Computed values

formula; symmetry; method; mean imaginary part of the interband dielectric function from 800 to 2500 nm
TiFeGa2; P4/mmm, no. 123; DFT (r2SCAN); 41
Nb4InB2S; P-6m2, no. 187; DFT (r2SCAN); 29
La5Sn3O; P63/mcm; DFT (r2SCAN); 21
Ta2Te; C2/m; DFT (r2SCAN); 39
La3Ni8In; R3m, no. 160; DFT (r2SCAN); 44
LaNiPdSnSb; P4/nmm; DFT (r2SCAN); 23
NbRuRhGe; I-4m2, no. 119; DFT (r2SCAN); 33
LaScRh; P4/nmm, no. 129; DFT (r2SCAN); 25
GeAs3; R-3m, no. 166; r2SCAN+rVV10; 21
Sc2CoAg; P4/mmm, no. 123; DFT (r2SCAN); 26
Ti4MoAu3; P4/mmm, no. 123; DFT (r2SCAN); 35
La3Cu4P4F2; I4/mmm, no. 139; DFT (r2SCAN); 8.7